Computed values

MgNiAs (P4/nmm) was studied in DFT (r2SCAN), where its permittivity at 633 nm (ε1) equals 5.3 and its permittivity at 633 nm (ε2) equals 6.1.
ScMgPd₂ (Fm3̄m) was studied in DFT (r2SCAN), where its permittivity at 633 nm (ε1) equals -2.7 and its permittivity at 633 nm (ε2) equals 9.0.
ScNbSb (Pnma) was studied in DFT (r2SCAN), where its permittivity at 633 nm (ε1) equals 3.3 and its permittivity at 633 nm (ε2) equals 19.
BaCaPt₂Sn₄ (Amm2) was studied in DFT (r2SCAN), where its permittivity at 633 nm (ε1) equals 3.0 and its permittivity at 633 nm (ε2) equals 15.
Within DFT (r2SCAN), Pd8CuSi2 (C2/m) is found to have a permittivity at 633 nm (ε1) of -6.2 and a permittivity at 633 nm (ε2) of 17.
MnFeIr₄Ga₂ (P4/mmm) was studied in DFT (r2SCAN), where its permittivity at 633 nm (ε1) equals 11 and its permittivity at 633 nm (ε2) equals 22.
Within DFT (r2SCAN), Zr₈Rh (I4/mmm) is found to have a permittivity at 633 nm (ε1) of -8.6 and a permittivity at 633 nm (ε2) of 16.
Ir₃PtGa₄ (P4/mmm) was studied in DFT (r2SCAN), where its permittivity at 633 nm (ε1) equals -2.7 and its permittivity at 633 nm (ε2) equals 14.
Ti₂Ta₃Ge₃ (P6₃/mcm) was studied in DFT (r2SCAN), where its permittivity at 633 nm (ε1) equals 11 and its permittivity at 633 nm (ε2) equals 21.
Sr₃Au₃Al₂ (Cmcm) was studied in DFT (r2SCAN), where its permittivity at 633 nm (ε1) equals -8.3 and its permittivity at 633 nm (ε2) equals 15.
Y₂FeCuC (P4/mmm) was studied in DFT (r2SCAN), where its permittivity at 633 nm (ε1) equals 4.8 and its permittivity at 633 nm (ε2) equals 16.
Zr₂Ni₂Ge (C2/c) was studied in DFT (r2SCAN), where its permittivity at 633 nm (ε1) equals -2.6 and its permittivity at 633 nm (ε2) equals 18.
Within DFT (r2SCAN), Sc4Cu2GaAl (R-3m) is found to have a permittivity at 633 nm (ε1) of 1.3 and a permittivity at 633 nm (ε2) of 16.
Within DFT (r2SCAN), Ca₂Ir₂AlSn₃ (Cm) is found to have a permittivity at 633 nm (ε1) of 0.81 and a permittivity at 633 nm (ε2) of 14.
Within DFT (r2SCAN), Hf2AuB2 (Cmmm) is found to have a permittivity at 633 nm (ε1) of 0.20 and a permittivity at 633 nm (ε2) of 9.9.
Within DFT (r2SCAN), V₂MnB₂ (P4/mbm) is found to have a permittivity at 633 nm (ε1) of 5.8 and a permittivity at 633 nm (ε2) of 27.
Within DFT (r2SCAN), LaAu₂Ga₂ (I4/mmm) is found to have a permittivity at 633 nm (ε1) of -9.1 and a permittivity at 633 nm (ε2) of 16.
Within DFT (r2SCAN), CaInSn2 (P4/mmm) is found to have a permittivity at 633 nm (ε1) of -22 and a permittivity at 633 nm (ε2) of 18.
Within DFT (r2SCAN), HfPd₅Sb (P4/mmm) is found to have a permittivity at 633 nm (ε1) of 7.6 and a permittivity at 633 nm (ε2) of 30.
HfZr₂ (Cmcm) was studied in DFT (r2SCAN), where its permittivity at 633 nm (ε1) equals -0.61 and its permittivity at 633 nm (ε2) equals 28.
Y₂NiZn₅ (Cmcm) was studied in DFT (r2SCAN), where its permittivity at 633 nm (ε1) equals -11 and its permittivity at 633 nm (ε2) equals 15.
Within r2SCAN+rVV10, Ag₅TeSe₂ (I4/mmm) is found to have a permittivity at 633 nm (ε1) of 3.8 and a permittivity at 633 nm (ε2) of 10.
Within DFT (r2SCAN), Zr₃Co₂NiAl₃ (P6̄2m) is found to have a permittivity at 633 nm (ε1) of 5.6 and a permittivity at 633 nm (ε2) of 34.
La₃CuAg₂ (Cmmm) was studied in DFT (r2SCAN), where its permittivity at 633 nm (ε1) equals -3.8 and its permittivity at 633 nm (ε2) equals 13.
CaLa3Au4 (I4/mmm) was studied in DFT (r2SCAN), where its permittivity at 633 nm (ε1) equals -8.4 and its permittivity at 633 nm (ε2) equals 15.
Within DFT (r2SCAN), rocksalt MnN is found to have a permittivity at 633 nm (ε1) of -8.0 and a permittivity at 633 nm (ε2) of 10.
Within DFT (r2SCAN), La₆CoIr₂Pd (R3) is found to have a permittivity at 633 nm (ε1) of 0.33 and a permittivity at 633 nm (ε2) of 17.
Within DFT (r2SCAN), Pt₇Ga₂Sn (I4/mmm) is found to have a permittivity at 633 nm (ε1) of -4.7 and a permittivity at 633 nm (ε2) of 26.
Sc₂Co₂Si₂C (C2/m) was studied in DFT (r2SCAN), where its permittivity at 633 nm (ε1) equals 4.1 and its permittivity at 633 nm (ε2) equals 15.
Within DFT (r2SCAN), LaPt3P (I4mm) is found to have a permittivity at 633 nm (ε1) of -0.84 and a permittivity at 633 nm (ε2) of 11.
SbAs2P (Pm) was studied in r2SCAN+rVV10, where its permittivity at 633 nm (ε1) equals 21 and its permittivity at 633 nm (ε2) equals 20.
Nb₇P₄ (C2/m) was studied in DFT (r2SCAN), where its permittivity at 633 nm (ε1) equals 0.54 and its permittivity at 633 nm (ε2) equals 23.